DFT results

Task: estimate the DFT-PBEsol result for NiCoSe₂ (R3̄m).
Answer: elastic stiffness constant C12 55.53 GPa, elastic stiffness constant C13 86.79 GPa, elastic stiffness constant C33 340.8 GPa, elastic stiffness constant C44 16.09 GPa, largest local spin magnetic moment μ_spin 0.467 μB and Hill-averaged Poisson ratio 0.372

Q: What does DFT-PBEsol give for In2Ni2Te (P-6m2)?
A: The elastic stiffness constant C12 is 75.59 GPa, the elastic stiffness constant C13 is 67.81 GPa, the elastic stiffness constant C33 is 114.3 GPa, the elastic stiffness constant C44 is 17.90 GPa, the Hill-averaged Poisson ratio is 0.377 and the longitudinal wave velocity of the polycrystalline aggregate is 3.885 km/s.